Simulation summary

[GLLB-SC] LiTlSe2 in I-42d, tetragonal: calculated band gap E_g = 1.8 eV
[HSE] Cd3ZnS3Te in P1, triclinic: calculated band gap E_g = 1.2 eV
[PBEsol+DMFT] LaCoBN in P4/nmm, tetragonal, (100) surface plane, 16.6 Å slab: calculated band gap E_g = 0.0 eV
[HSE12s] In2ZrF6 in C2/m, (010) surface, 15.5 Å film: calculated band gap E_g = 3.9 eV
[GGA-PBEsol] Mo3Ga2B2 in Immm, orthorhombic: calculated band gap E_g = 0.0 eV
[r2SCAN+SOC] W2PtPd3 in Pmm2, orthorhombic, (110) surface plane, 6.8 Å slab: calculated band gap E_g = 0.0 eV
[HSE] MgYAu2 in P4/mmm: calculated band gap E_g = 0.0 eV
[PBEsol+DMFT] Co8Ga in I4/mmm, tetragonal, (001) surface plane, 5.2 Å slab: calculated band gap E_g = 0.0 eV
[M05] TaGaOBr3Cl in P1, triclinic: calculated band gap E_g = 3.2 eV
[GGA-PBEsol] NbPtAu in Cmcm, orthorhombic, (001) surface plane, 9.2 Å slab: calculated band gap E_g = 0.0 eV
[GGA-PBEsol] SrCrF6 in R-3m, (11-20) surface, 3.6 Å film (remark: doubtful: the gap is so narrow that the bands may be crossed or inverted): calculated band gap E_g = 0.0 eV
[HSE06+D3(BJ)] VTe5 in Cmcm, orthorhombic, nanosheet, layer count 2: calculated band gap E_g = 0.0 eV
[HSEsol] Nb2RhCo2 in P4/mbm, tetragonal: calculated band gap E_g = 0.0 eV
[HSEsol] CoGe2 in I4/mcm, (101) surface, 3.8 Å film: calculated band gap E_g = 0.0 eV; vs observed: bulk CoGe2 (phase not stated): band gap = 0 eV (metallic, no gap)
[HSE] MgNi2Si2 in I4/mmm, (100) surface, 7.6 Å film: calculated band gap E_g = 0.0 eV
[HSE03] CaAu3Sn3 in P21/m, monoclinic: calculated band gap E_g = 0.0 eV